Computed values

When the Y-Zn compound Y2Zn17 (R-3m, no. 166) (+2.4% uniaxial strain along [0001]) is calculated with PBEsol, the density of states within about 0.4 eV of the Fermi energy is 0.237 states/eV per atom, the elastic strain energy is 4.213 meV per atom and the uniaxial stress (tension positive) is 3.764 GPa.